## SrZnSb (C2/m, monoclinic), calculated at 300 K
r²SCAN+rVV10 results
phonon frequency below which 50% of the heat is carried for a grain size of 100 nm: 48 1/cm
phonon frequency below which 90% of the heat is carried for a grain size of 100 nm: 104 1/cm

## Ba4TiP4 (P-43n, cubic)
r²SCAN+rVV10 and r²SCAN results
averaged LO-phonon energy ELO: 29 meV